First-principles data

| Crystal | Symmetry | Case | Theory | Remark | Result |
|---|---|---|---|---|---|
| Ti5Al2C3 | R-3m | Mg substituting for Al, 1 in 8 | r2SCAN+rVV10 | - | substitution energy 1.18 eV |
| VCo3 | Pm-3m | (111) surface, 10.0 Å film | DFT (PBEsol) | doubtful | net moment 0.49 μB per atom |
| BaSrGa4Te8 | C222 | - | PBE0 | doubtful: it includes the strain energy of another functional's geometry | energy of mixing from SrGa2Te4 and BaGa2Te4 in the Cccm structure 0.773 meV/atom |
| BiSbAs2 | No. 160 | As-site Te (next to 3 Sb), 1/14 substitution | DFT-LDA | - | density of states within about 0.4 eV of the Fermi level 0.281 states/eV per atom |
| RbCa2Cl5 | No. 71 | (100) slab, 8.4 Å thick layer | BLYP+D3(BJ) | doubtful: it includes the strain energy of another functional's geometry | surface energy 0.49 J/m² |
| Ba2Cu4Zn5 | No. 12 | (100) slab, 15.3 Å thick layer | optPBE-vdW | doubtful: it includes the strain energy of another functional's geometry | surface energy 0.94 J/m² |
| ordered Ge2.5Si0.5C | No. 6 | - | hybrid DFT (HSE06) | - | density of states within about 0.4 eV of the Fermi level 0.088 states/eV per atom |
| NbSi | No. 198 | Nb-site vanadium, 1/16 substitution | r2SCAN+SOC | doubtful: it includes the strain energy of another functional's geometry | substitution energy 0.32 eV |
| Ca2Ni3P4 | No. 115 | neutral missing Ni atom (site 3 of 3), 36-atom simulation cell, with respect to the elemental phases | MACE-MPA-0 (machine-learned potential) | - | defect formation energy 1.36 eV |
| MgSc3S | Pm-3m | Mn substituting for Mg, 1 in 8 | optB88-vdW | doubtful: it includes the strain energy of another functional's geometry | substitution energy 1.29 eV |
| Ba2CaAu | R3m | (11-20) surface, 6.7 Å film | DFT (PBEsol) | - | density of states within about 0.2 eV of the Fermi level 1.276 states/eV per atom |
| Ca2GaBi4 | I4/mmm | neutral Ga vacancy, 28-atom cell, from the pure elements | DFT (r2SCAN) | - | defect formation energy -0.11 eV |
| MgZn2Te3 | No. 36 | neutral missing Te atom (site 3 of 3), 24-atom simulation cell, with respect to the elemental phases | hybrid DFT (HSE06) | - | defect formation energy 3.54 eV |
| SrAg2GaGe | No. 107 | - | BEEF-vdW | - | density of states within about 0.4 eV of the Fermi level 0.408 states/eV per atom |
| Ba2PrSbO6 | No. 148 | - | DFT (r2SCAN) | - | largest spin moment on one atom 1.837 μB |
| Ti6RhCu | No. 139 | (100) slab, 4.3 Å thick layer | DFT (PBEsol) | - | work function 4.08 eV |